First-principles data

crystal; symmetry; system; functional; result
NaLuSe2; R-3m; (11-20) surface plane, 10.0 Å thick; HSE; theoretical band gap Eg 2.63 eV
Ni7PtCu; Fmm2; -; PBEsol+DMFT; theoretical band gap Eg 0.00 eV
In4Ga4S3Se5; P3m1; neutral S vacancy defect (site 3 of 3), supercell size: 48 atoms, reference: pure elements; rVV10; formation enthalpy 2.79 eV
Cd2HgS2Te; I-4m2; (100) surface plane, 8.6 Å thick; r²SCAN+D4; E_vac − E_CBM 4.36 eV